Calculations on NaLaHfZrO6 (Cm) with DFT (PBEsol) yield an energy of mixing from NaLaZr2O6 and NaLaHf2O6 in the Imm2 structure of 0.334 meV/atom.